First-principles data

crystal & symmetry & case & theory & remark & result \\
\hline
CuAl$_3$ & R$\bar{3}$m & (11$\bar{2}$0) slab, 7.0 Å film & r2SCAN & doubtful: the k-mesh, or the interpolation on it, may be too coarse & density of states within about 0.2 eV of the Fermi level 0.320 states/eV per atom \\
tantalum dioxyfluoride (TaO$_2$F) & Ima2 & $\mathrm{Mo_{Ta}}$ defect, 1 in 8 & r2SCAN & doubtful & net spin moment of the cell 1 μB \\
Ti$_2$CoAl & R3m & (11$\bar{2}$0) slab, 5.7 Å film & MACE-MPA-0 (machine-learned potential) & - & surface energy 1.5 J/m² \\
CsVSSe2 & P-1 & (010) surface, 6.6 Å film & PBEsol & - & electron affinity 3.7 eV \\
potassium tetrachloroferrate(III) (KFeCl$_4$) & P2$_1$/c & - & r2SCAN & - & hole mass (harmonic mean over directions) 1.964 m_e; largest spin moment on one atom 3.896 μB \\
WSn$_3$S$_4$Se$_4$ & R3m & - & r2SCAN+SOC & - & density of states within about 0.4 eV of the Fermi level 0.401 states/eV per atom \\
Ni6AuZn5 & P2/m & - & LDA & - & density of states within about 0.4 eV of the Fermi level 0.445 states/eV per atom \\
TaW$_3$Mo$_8$ & Immm & - & r2SCAN & - & lattice constant a 4.477 Å; lattice constant b 8.950 Å; lattice constant c 9.502 Å; density 13.08 g/cm³; mean distance to the nearest neighbour 2.724 Å; shortest distance between two atoms 2.711 Å \\
Ca2MgPAs & Cmc21 & (100) surface, 8.4 Å film & HSE06 & - & ionization potential 4.1 eV \\
LaZnPS & R$\bar{3}$m & (11$\bar{2}$0) slab, 6.5 Å film & HISS & - & calculated smallest direct gap 2.202 eV \\
cubic BaZrO3 & Pm-3m & Ca substituting for Ba, 1 in 7 & PET-OMAD-S (machine-learned potential) & - & substitution energy 0.7 eV \\
YIr4Ga6 & I-42m & - & PET-OMAD-S (machine-learned potential) & - & lowest optical phonon at the zone centre (negative if imaginary) 68.94 cm⁻¹ \\